Simulation summary

homogeneous gas reaction in which VCl$_{4}$ and Al(CH$_{3}$)$_{3}$ swap ligands to yield V(CH$_{3}$)Cl$_{3}$ and Al(CH$_{3}$)$_{2}$Cl by ωB97X-D3(BJ) → new V–C bond length in the first product 1.97 angstrom, Mayer bond order of the first product's new vanadium–carbon bond 1.18, Hirshfeld partial charge on the V atom of the first product 0.37 e, Al-Cl bond length in the second product (bond formed by the reaction) 2.11 angstrom, MBO(Al–Cl) for the new bond in the second product 1.14, Hirshfeld (stockholder) charge on the second product's Al atom 0.58 e
transition state of the gas-phase reaction MoOF4 + Si(NH2)4 → Mo(NHSi(NH2)3)(OH)F4, singlet path; second reactant: a molecular model of an amino group; surface modeled: silicon nitride by ωB97X-D3(BJ) (remark: another of the model's groups binds in the highest saddle, which may lie too low) → breaking hydrogen–nitrogen bond distance 1.45 angstrom, breaking-bond H-N MBO 0.25, length of the developing molybdenum–nitrogen bond 2.21 angstrom, Mayer bond order (MBO) of the Mo–N bond being formed 0.71, length of the developing hydrogen–oxygen bond 1.10 angstrom, Mayer bond order (MBO) of the H–O bond being formed 0.65
fluorinated alpha-Al$_{2}$O$_{3}$(0001), 10.2 F/nm², reaction Al* + 3 F* + H(Me2amd)(g) → Al vacancy + AlF2(Me2amd)(g) + HF(g) (Me2amd = N,N'-dimethylacetamidinate) at a top Al atom (originally bonded to 3 F and 3 O), after surface restructuring, in a cell of 1.37 nm² by r2SCAN+rVV10 (remark: this method missed its lab check on which materials etch; the starting site has a lower form; the surface has many rebuilt forms, and lower ones may exist) → overall reaction energy, normalised to the number of atoms removed 4.31 eV
shorted FeCAP made of (111)-oriented Pca21 Hf$_{0.5}$Zr$_{0.5}$O$_{2}$ and Ru(0001) electrodes, 6 cation planes thick, ordered alloy, hcp Ru strained to fit the film, abrupt single-domain model, polarization counted from cubic fluorite, with 1/2 O removed for each outermost cation at its top interface, polarized toward the top interface by RPBE on r2SCAN+rVV10 geometries (remark: not checked against measurements) → Δ(E$_{CBM}$ − E$_{F}$) at the top interface relative to the stoichiometric termination -0.40 eV
amorphous Si3N4 with 4.3 NH2 and 4.3 NH per nm², etch step (*N)SiF3 + HF(g) + NH3(g) → *NH + NH3(g) + SiF4(g) (HF breaking the last Si-N back bond, with NH3 as the proton's relay; once the site has reacted with 2 HF; the site also has a dative bond to *NH2), at the Si that starts bonded to F at 1.61, F at 1.61, F at 1.63, N at 1.73 and N at 2.15 Å, whose 1.73 Å bond breaks, 1.16 nm² cell by HSE06-D3(BJ)//r2SCAN+rVV10 (remark: r2SCAN+rVV10 missed its lab check on barriers; a higher saddle may lie on the way; its edge-sharing tetrahedra may be unusually reactive; one patch of a glass that a learned potential made; one site of one small amorphous model; the surface is metastable, as it has a lower form) → activation energy from the adsorbed state 1.15 eV, barrier height relative to the separated reactants -0.18 eV
the gas-phase ion-pair formation e⁻ + NiCp(OH) → NiCp⁺ + OH⁻ + e⁻ by PBE0-D3(BJ)//ωB97X-D3(BJ) (remark: not checked against measurements) → thermochemical threshold at 0 K 9.21 eV
Al$_{3}$Sc (L12, Cu3Au structure type), Σ5 (310)[001] symmetric tilt GB, S on Al site, solute on the Al site 1.0 Å away from the interface plane, boundary area of 1.06 nm² per solute atom by DFT-r2SCAN (remark: not checked against measurements) → solute segregation energy, referenced to a substitutional site in bulk Al$_{3}$Sc (negative values favour segregation) -1.93 eV
amorphous InGaZnO$_{4}$ generated with a cooling rate of 270 K/ps, O atom (bonded to 2 Ga and 1 Zn; 2.83 Å from the defect) at an O vacancy holding one H (charge +1; as H on metal; the missing O was bonded to 1 In and 3 Zn; nearest metals Zn at 1.9 Å, Zn at 1.9 Å, Zn at 2.3 Å, In at 2.4 Å and Ga at 3.6 Å) by HSE06 on r2SCAN geometries (remark: such values missed their lab check; a learned potential made the glass; the sign means little, as η is near 1) → ¹⁷O NMR quadrupolar coupling parameter C_Q 2.85 MHz
amorphous In-Ga-Zn oxide (In:Ga:Zn = 4:1:1), O atom (bonded to 3 In and 1 Ga; 3.47 Å from the defect) at an O vacancy (charge +2; the missing O was bonded to 3 In and 1 Ga; nearest metals Ga at 2.1 Å, In at 2.5 Å, In at 2.5 Å, In at 2.6 Å and Zn at 2.8 Å) by LAK on r2SCAN geometries (remark: such values missed their lab check; a learned potential made the glass; the sign means little, as η is near 1) → ¹⁷O NMR quadrupolar coupling parameter C_Q -1.82 MHz
non-crystalline TiO$_{2}$ with 4.1 surface OH groups per square nanometer, reaction MoCl5 → MoCl4* + Cl* at a full inhibitor layer of acetylacetone (enol) (bound by Hacac + OH* → C5H7O2* + H2O; 2.0 per nm²), less one molecule per cell,, 1.46 nm² supercell by rev-vdW-DF2//r2SCAN+rVV10 (remark: not checked against measurements; from a constrained structure, not a true saddle; one patch of a glass that a learned potential made; the true top may be higher) → TS energy relative to separated reactants -0.52 eV, activation barrier from the adsorbed state 0.50 eV, shift of the transition-state energy by the inhibitor, inhibited less uninhibited surface, each at its best site 0.58 eV
the reaction Si3H8* → SiH3SiH2* + SiH3* on Ru/Si-terminated CsCl-type RuSi(110) by optB88-vdW//rev-vdW-DF2 (remark: not checked against measurements; an adsorbate has partly split; a bond is so stretched that an adsorbate may be little more than its pieces) → ΔE$_{rxn}$ (species adsorbed separately) -0.04 eV
bare Al(111), O atom (bonded to H and C, and to Al of the surface) of intact adsorbed MeOH, coverage 0.91 per nm² by PBEsol ΔSCF on r2SCAN+rVV10 geometries (remark: not checked against measurements) → core-level O 1s binding-energy shift (relative to O bonded to H and C in gaseous MeOH, after adding the adsorbate-free surface's work function) -0.97 eV
gaseous Ge(SH)2, name: bis(sulfanyl)germanium by binary-encounter-Bethe (BEB) theory on Hartree-Fock orbitals with an ωB97M-V threshold (remark: not checked against measurements) → peak electron-impact total ionization cross section (TICS) 11.7 Å², peak position of the electron-impact ionization cross section 58 eV
CuAl$_{2}$ (copper dialuminide) (space group I4/mcm, #140), vacancy-assisted Ga migration, substitutional on the Al site, paired with V_Al by optB86b-vdW on r2SCAN geometries (remark: not checked against measurements) → vacancy–solute binding energy, positive for attraction 0.07 eV
NH$_{3}$ adsorbate on the clean (110) surface of molybdenum, adsorbed without dissociation, 0.89/nm² by RPBE → shortest bond from adsorbate N to surface Mo 2.35 angstrom
gas-phase dissociation HfF(NMe2)2⁺ → Hf(NMe2)2⁺ + F by ωB97M-V//ωB97X-D3(BJ) (remark: not checked against measurements) → energy of dissociation at 0 K 6.57 eV
CuAu-I ordered GaInAs$_{2}$ (space group P-4m2, #115), H$_{\mathrm{i}}$ defect, ordered model with (001) planes alternately In and Ga (mostly random in practice), defect charge +1, symmetry Cs by PBEsol at r2SCAN's lattice → length of the H–As bond at the defect center in a supercell of 64 lattice sites with single-k-point sampling 1.562 angstrom
Si(100)-(2×1) with two Cl atoms per dimer, one at each end, reacted InMe3 (split into C2H6ClIn (with Cl from the slab, with no bond to the surface) and CH3 (on Si)), adsorbed at a surface density of 0.85 × 10¹⁴ per cm² by r2SCAN on r2SCAN+rVV10 geometries (remark: other products may be lower) → vacuum-level shift upon adsorption (vs. the adsorbate-free surface) -0.26 eV
monoclinic hafnium oxide, Ru$_{\mathrm{Hf}}$ defect, charge +2, spin 1, about C1 symmetry, nucleus: O with 1 Ru at 2.02 Å and 3 Hf at 2.19 to 2.31 Å, 2.02 Å from the atom with the most spin by r2SCAN on HSE06 geometries (remark: in a test radical the isotropic part was over 25% off the all-electron value) → isotropic ¹⁷O hyperfine constant A$_{iso}$ -5.29 MHz, A$_{dip}$(¹⁷O) (A∥ = A$_{iso}$ + 2A_dip) 4.07 MHz
clean TiN (100) facet, bis(cyclopentadienyl)ruthenium adsorbed on a full inhibitor layer of ethanol (bound by EtOH → C2H5O* + ½ H2; 6.7 per nm²), less one molecule per cell,, 1.78 nm² supercell by r2SCAN+rVV10 (remark: its electronic state is in doubt) → shortest H(molecule)–H(inhibitor) distance 2.19 angstrom, height of the precursor Ru atom above the topmost heavy atom of the undisturbed layer 2.3 angstrom, net charge of the adsorbed molecule by Bader charge analysis 0.02 e
Al-terminated C15 Al2Ca(100) with a flat, clean surface, 1×1 lateral periodicity by DFT-r2SCAN → relaxation of the surface layer spacing d$_{12}$ (positive if it expands) -32.1 %
fcc copper, Mn$_{\mathrm{Cu}}$ defect by DFT-r2SCAN (remark: the same calculation in PBEsol missed its lab check) → trace of the relaxation volume tensor 3.5 Å3, rate of change of formation energy with (111) in-plane biaxial tensile strain -46 meV/%, strain derivative of the defect formation energy under uniaxial tension along [100] -6 meV/%
solid Ti(C15H27Si)2 (C15H27Si has SMILES Cc1c(C)c([Si](C)(C)C(C)(C)C)[c-](C)c1C), P21/c molecular crystal, primitive cell of 2 formula units, disorder represented by an ordered model by PBE0-D4//rev-vdW-DF2 (remark: the same calculation in rev-vdW-DF2 missed its lab check on differences between like compounds) → vibrationless sublimation energy Δ$_{sub}$E at 0 K 133.1 kJ mol⁻¹, ΔH$_{subl}$ at 298 K (est., static energy less 2RT) 128.2 kJ mol⁻¹, D4 dispersion correction to the static sublimation energy 155.0 kJ mol⁻¹
bond scission in Si$_{2}$H$_{6}$* yielding SiH$_{3}$SiH$_{2}$* + H* on Si-terminated CoSi$_{2}$(111) after adsorption of an additional 16.1 Si atoms nm⁻², surface cell area 1.12 nm² by RPBE//rev-vdW-DF2 (remark: the clean surface's value is doubtful; it binds differently on the clean surface) → ΔΔE_TS (covered − clean, each vs. gas phase) 0.75 eV
A15 GaNb$_{3}$, r²SCAN geometry by r2SCAN + spin-orbit coupling (remark: the lattice has imaginary phonons at 295 K in one or more functionals) → resistivity–mean free path product, constant-λ approximation 7.73 ×10⁻¹⁶ Ω m²
zincblende SiGe (space group F-43m, #216), V$_{\mathrm{Si}}$–P$_{\mathrm{Si}}$ complex, an ordered alloy, charge 0, spin 1/2, about C1 symmetry, nucleus: Si with 4 Ge at 2.40 to 2.41 Å, 2.4 Å from the atom with the most spin by DD-PBE0 on HSE06 geometries (remark: the ground state is unsure) → site spin magnetisation (Voronoi-cell integration) 0.044 electrons
rutile TiO2 with 1 Sr for Ti and 2 F for O in 16 formula units, lowest arrangement found, stress-free, space group P1 by r2SCAN+rVV10 (remark: not checked against measurements; the rutile cell can't hold a distortion that may lower it) → mean bond distance around Ti 1.946 angstrom, minimum Ti bond distance d$_{min}$ 1.791 angstrom, effective coordination number (ECN) of titanium 5.6, maximum Ti displacement from the ideal position 0.26 angstrom, mean bond distance around Sr 2.293 angstrom, minimum Sr bond distance d$_{min}$ 2.240 angstrom
the gas-phase ion-pair formation e⁻ + Mg(NH2)(NEtMe) → Mg(NH2)⁻ + NEtMe⁺ (rearranged) + e⁻ by B2GP-PLYP-D3(BJ)//ωB97X-D3(BJ) (remark: not checked against measurements) → thermochemical threshold at 0 K 7.17 eV
the second transition state in the aqueous cleavage of the Al-N bond of [Al(OH)3-NH2]⁻ (a cluster model of AlN in an alkali) by H2O2 (keeping its O-O bond), 3 further explicit waters, etchant at 1 mol/L, a path on which the metal first binds the new group; at this point: Al-N breaks by ωB97M-V/SMD//B3LYP-D4 → Wiberg bond index (WBI) for the Al-N bond to the departing group 0.10, central Al atomic charge (IAO) 1.46 e, partial charge on the leaving nitrogen from intrinsic atomic orbital analysis -0.84 e
amorphous GaZnO_x (Ga/Zn = 2/1), Zn atom (bonded to 4 O; 3.71 Å from the defect) at interstitial H (charge +1; as a hydroxyl; nearest metals Ga at 2.4 Å, Zn at 2.5 Å, Ga at 2.7 Å, Ga at 2.8 Å and Zn at 2.8 Å) by DFT-r2SCAN (remark: not checked against measurements; a learned potential made the glass; without the cell's charged background, about 0.2 eV higher per unit of positive charge; with the core hole its sign may differ) → ΔE$_{B}$(Zn 1s, initial state) with respect to the pristine-film Zn average 0.23 eV, initial-state contribution to the Zn 1s binding energy shift, referenced to the same atom with no defect present 0.10 eV
the gas-phase oxygen transfer Ru(chd)(CO)2 + N2O → RuO(chd)(CO)2 + N2, chd: 1,3-cyclohexadiene by r2SCAN-D4//ωB97X-D3(BJ) (remark: the same calculation in ωB97M-V missed its lab check on activation energies; a lower saddle may exist) → enthalpic barrier at 298 K from infinitely separated reactants along the singlet reaction path 95.6 kJ mol⁻¹
gas-phase dissociation Rh(iPr-amd)(CO)⁻ → Rh(CO) + iPr-amd⁻, iPr-amd: N,N'-diisopropylacetamidinato by ωB97M-V//ωB97X-D3(BJ) (remark: not checked against measurements) → energy of dissociation at 0 K 2.38 eV